## NiAu4Zn3 (P4/mmm)
DFT (r2SCAN) results
formation energy: -0.14 eV/atom